According to GAM, Rb3NiO2 [P41212] (remark: doubtful) has a calculated maximum gap around the Fermi energy of 0.788 eV.
According to r2SCAN, the (100) surface of In4GaAs2Sb3 [Imm2] (t_film = 8.9 Å) has a surface energy per unit area of 0.44 J m⁻².
At the r2SCAN level, the (11-20) surface of LaAu4AgGa2 [R-3m] (t_film = 4.4 Å) shows a surface energy per unit area of 0.84 J m⁻².
At the HSE06 level, Ra2IrNiO6 [Fm-3m] shows a calculated maximum gap around the Fermi energy of 1.458 eV, a calculated gap between the highest occupied and lowest unoccupied levels of 1.458 eV and a maximum atom-resolved spin moment of 1.797 Bohr magnetons.
According to r2SCAN, CsBrClF [P63mc] has a cell volume per atom of 38.5 Å^3/atom.
At the r2SCAN level, MgCd3S2Te2 [Cm] shows a unit-cell edge length a of 14.43 Å, a b-axis lattice constant of 4.372 Å, a cell length c of 7.546 Å, a mass density of 4.839 g/cc, a mean nearest-neighbour distance of 2.590 Å and a lattice angle β of the conventional cell of 101.0 deg.
At the HSE06 level, a magnesium atom occupying a tin lattice site (Mg_Sn) (site 1 of 3) in ordered Sn1.5Si5.5C [P3m1] (site fraction 1/9) shows a substitution energy E_sub of 0.25 eV.
According to HSE06, a neutral tin-site vacancy (V_Sn) (3-fold site) in Y4Ni2InSn4 [P-1] (33-atom supercell, elemental reference states) (remark: doubtful: it includes the strain energy of another functional's geometry) has an energy of formation of 3.23 eV.
According to PBEsol, a phosphorus atom occupying a selenium lattice site (P_Se) in Pt2AgSe4 [I41/amd] (site fraction 1/16) has a unit-cell edge length a of 7.530 Å, a cell length c of 10.64 Å, a doped-site bond distance d_avg, averaged over the 4 nearest neighbours of 2.392 Å and a change in cell volume per atom of -1.055 %.
At the PBEsol level, the (110) surface of MgY2 [P4/mmm] (7.8 Å film) shows a DOS within ~0.2 eV of EF of 1.692 states/eV per atom.
At the AM05 level, a cadmium atom occupying an indium lattice site (Cd_In) (4-fold site) in Pd3In7 [Im-3m] (site fraction 1/28) (remark: doubtful: it includes the strain energy of another functional's geometry) shows a substitution energy E_sub of 0.27 eV.
At the SG4 level, a neutral W-on-Nb antisite in NbW7 [R-3m] (32-atom cell, Nb-rich) (remark: doubtful: it includes the strain energy of another functional's geometry) shows an energy of formation of 0.33 eV.
At the PET-OMat-S (machine-learned potential) level, Sc substituting for Ta in TaCr2 [Fd-3m] (1 in 8) shows a substitution energy E_sub of 0.49 eV.
At the r2SCAN level, Cl substituting for Se (3-fold site) in SrMo6Se8 [R-3] (1 in 16) shows a substitution energy E_sub of -0.83 eV.
At the HSE06 level, Cr substituting for Si in orthorhombic BeSiN2 [Pna21] (1 in 8) shows a substitution energy E_sub of 3.26 eV.
According to HSE06, SrNi2Ge [R-3m] has a calculated band-gap energy of 0.00 eV.
According to HISS, a film with its surfaces parallel to the (001) planes of MgAs2 (roughly 8 Å in thickness, outermost As sites occupied by P) has a calculated minimum direct band gap of 2.008 eV.
According to HISS, the (100) surface of Ac2Cu2O5 [C2/m] (t_film = 12.7 Å) has a DOS within ~0.2 eV of EF of 0.142 states/eV per atom.
At the PBEsol level, a tantalum atom occupying a scandium lattice site (Ta_Sc) in ScZrCoZn [F-43m] (site fraction 1/8) shows a DOS within ~0.4 eV of EF of 0.839 states/eV per atom, an electron spin polarization in an energy window around EF of -0.10 %, a net μ_spin per cell of 0.954 Bohr magnetons and a maximum atom-resolved spin moment of 0.355 Bohr magnetons.
According to MACE-MPA-0 (machine-learned potential), Cr3Rh7 [C2/m] (remark: not the ground state) has a frequency of the lowest Γ-point optical mode (negative values denote imaginary frequencies) of 101.5 cm-1.
At the HSE06 level, a (100) film of Ru3CoAl4 (about 8 Å thick ({110} on the underlying cubic axes), with Si for the outermost Al) shows a work function φ of 4.86 eV.
At the r2SCAN level, Hf2Ti2NiPd [Pmn21] shows a DOS within ~0.4 eV of EF of 0.908 states/eV per atom and an energy relative to the composition-weighted average of HfTiNi and HfTiPd in their Pnma forms of 7.598 meV atom⁻¹.
At the MS-PBEl level, a neutral oxygen-site vacancy (V_O) in K2LaRuO6 [Fm-3m] (simulation box of 30 atoms) shows a DOS within ~0.4 eV of EF of 0.566 states/eV per atom.
At the rMS-RPBEl level, Zn2Cr3O8 [C2/m] shows a DOS within ~0.4 eV of EF of 0.319 states/eV per atom, an electron spin polarization in an energy window around EF of 100 % and a maximum atom-resolved spin moment of 2.196 Bohr magnetons.
At the r2SCAN level, the (100) surface of BeHgZn3Te5 [Imm2] (t_film = 4.3 Å) shows an electron affinity χ of 3.18 eV.
According to PET-MAD-S 1.6 (machine-learned potential), the (010) surface of Ag3SF2 [Immm] (4.9 Å film) has a surface energy per unit area of 0.47 J m⁻².
At the WC level, CdAl4Sb4S [R3m] shows a hole conductivity effective mass (directional harmonic mean) of 0.195 m0.
According to r2SCAN, Ca2MgPAs [Cmc21] has a formation energy per atom of -1.26 eV atom⁻¹.
At the PET-OMat-S (machine-learned potential) level, a lithium atom occupying a silver lattice site (Li_Ag) (next to 11 Ag and 1 As) in Ag8As [I4/mmm] (site fraction 1/24) shows a substitution energy E_sub of -0.76 eV.
At the r2SCAN level, the (100) surface of BaCaCdAsBi [Cmc21] (4.6 Å film) shows an electron affinity χ of 1.85 eV.
At the r2SCAN level, Ag2ZnSiTe4 [I-4] shows a formation energy per atom of -0.23 eV atom⁻¹.
According to HSE06, a neutral zinc-site vacancy (V_Zn) in NiAu2Zn [P4/mmm] (simulation box of 32 atoms) (remark: doubtful) has a DOS within ~0.4 eV of EF of 0.262 states/eV per atom.